harmonic transition-state theory on rev-vdW-DF2 run on dissociation step *Zn(C2H5)2 → *Zn(C2H5) + *C2H5 on Cl/Ir(111) with 6.8 Cl atoms per nm² already on the surface, A = 1.03 nm² (remark: this method missed its lab check on clean surfaces' barriers; the saddle is mainly another motion than the bond's breaking; may be too fast, as any rise to the separated fragments isn't counted) finished: log10 of the reaction probability per collision from the gas (300 °C, if the layer doesn't block it) = 0.0
harmonic transition-state theory on rev-vdW-DF2 run on reaction Ru(tmm)(CO)3* → Ru(CH2C(CH)CH2)(CO)3* + H* on Ru(10-15) precovered with 8.9 O per nm², 1.69 nm² cell, tmm: trimethylenemethane (remark: this method missed its lab check on clean surfaces' barriers; the layer has a lower arrangement that the search missed; the layer rearranges into a higher form than its reference, and a lower one may exist; the search may have missed a lower arrangement of the layer; the barrier may be too low, as DFT didn't follow the whole path; may be too fast, as any rise to the separated fragments isn't counted) finished: log10 of the reaction probability per collision from the gas (300 °C, if the layer doesn't block it) = 0.0
harmonic transition-state theory on rev-vdW-DF2 run on elementary step SiHCl3* → SiHCl2* + Cl* on the Si termination of tetragonal WSi2(112) at 6.4 nm⁻² Br precoverage, A = 1.24 nm² (remark: this method missed its lab check on clean surfaces' barriers; the layer has a lower arrangement that the search missed; the barrier may be too high, as the path starts above the reactants' lowest state; the surface itself rearranges; the layer rearranges into a higher form than its reference, and a lower one may exist) finished: log10 of the reaction probability per collision from the gas (300 °C, if the layer doesn't block it) = -19.0
harmonic transition-state theory on optB88-vdW//rev-vdW-DF2 run on reaction Rh(Me-amd)(CO)2* → Rh(Me-amd)(CO)* + CO* on Rh(111) precovered with 5.1 C2H5 per nm², 1.57 nm² cell, Me-amd: N,N'-dimethylacetamidinate (remark: the same calculation in rev-vdW-DF2 missed its lab check on clean surfaces' barriers; any barrier to entering the layer is left out; may be too fast, as any rise to the separated fragments isn't counted) finished: log10 of the reaction probability per collision from the gas (300 °C, if the layer doesn't block it) = 0.0